{"compound": "the reaction RuO(OH)* + H* → RuO* + H2O* on Ru(10-15)", "method": "RPBE//rev-vdW-DF2", "reaction barrier referenced to the separately adsorbed reactants [eV]": 1.55}
{"compound": "hydrogen-transfer step CH₃OH* + Me-amd* → CH₃O* + HMe-amd* over Ni(111)", "system": "HMe-amd: N,N'-dimethylacetamidine, Me-amd: N,N'-dimethylacetamidinate", "method": "r2SCAN+rVV10//rev-vdW-DF2", "remark": "the same calculation in rev-vdW-DF2 missed its lab check", "reaction barrier referenced to the separately adsorbed reactants [eV]": 0.36}
{"compound": "*Al(C₂H₅)₃I + *ScI₂ → *Al(C₂H₅)₂I + *Sc(C₂H₅)I₂ on the mixed Al/Sc-terminated Al₃Sc(111) surface", "method": "optB88-vdW//rev-vdW-DF2", "remark": "the same calculation in rev-vdW-DF2 missed its lab check; the saddle is only one stage's, and another may be higher; DFT didn't follow the whole path", "reaction barrier referenced to the separately adsorbed reactants [eV]": 0.38}
{"compound": "cyclo[C(CCH)CCHCHCH]_ad + O_ad → cyclo[C(CCH)CCCHCH]_ad + OH_ad on the (211) surface of Ir", "method": "RPBE//rev-vdW-DF2", "remark": "the barrier may be too low, as DFT didn't follow the whole path", "reaction barrier referenced to the separately adsorbed reactants [eV]": 2.11}
{"compound": "step in which adsorbed CH₃ and adsorbed O react to give adsorbed CH₂ and adsorbed OH on Pt(111)", "method": "RPBE//rev-vdW-DF2", "reaction barrier referenced to the separately adsorbed reactants [eV]": 1.55}
{"compound": "cyclo[CH(O)CH₂CH₂CHCHCH]_ad + O_ad → cyclo[CH(O)CH₂CHCHCHCH]_ad + OH_ad on the (111) surface of Rh", "method": "rev-vdW-DF2", "remark": "this method missed its lab check", "reaction barrier referenced to the separately adsorbed reactants [eV]": 1.31}
{"compound": "reaction CuCl* + Al* → AlCl* + Cu* on Al-terminated θ-CuAl2(001)", "method": "rev-vdW-DF2", "remark": "this method missed its lab check; the saddle is only one stage's, and another may be higher; DFT didn't follow the whole path", "reaction barrier referenced to the separately adsorbed reactants [eV]": 0.57}
{"compound": "Zn(C₂H₅)₂* + MoO₂I₂* → Zn(C₂H₅)₂I* + MoO₂I* on Mo(110)", "method": "RPBE//rev-vdW-DF2", "remark": "only an estimate, as no saddle converged; a reactant or product has no intact minimum", "reaction barrier referenced to the separately adsorbed reactants [eV]": 1.35}
{"compound": "the reaction CH3C(O)O* + O* → CH2C(O)O* + OH* on Co(0001)", "method": "rev-vdW-DF2", "remark": "this method missed its lab check", "reaction barrier referenced to the separately adsorbed reactants [eV]": 1.36}
{"compound": "the reaction AlH3Cl* + TaCl4* → TaHCl4* + AlH2Cl* on Al-terminated Al3Ta(110)", "method": "RPBE//rev-vdW-DF2", "remark": "the program warned about an electronic state; a lower path, on which other bonds change too, may exist", "reaction barrier referenced to the separately adsorbed reactants [eV]": 1.05}
{"compound": "step Si₂H₆* + Cl* → SiH₃SiH₂* + HCl* on the Ni-terminated δ-Ni₂Si(100) surface (axis setting b < a < c)", "method": "RPBE//rev-vdW-DF2", "reaction barrier referenced to the separately adsorbed reactants [eV]": 1.32}
{"compound": "reaction W(N(CH3)2)* + H* → W* + HN(CH3)2* on W(110)", "method": "optB88-vdW//rev-vdW-DF2", "remark": "the same calculation in rev-vdW-DF2 missed its lab check; the saddle is only one stage's, and another may be higher; DFT didn't follow the whole path", "reaction barrier referenced to the separately adsorbed reactants [eV]": 1.19}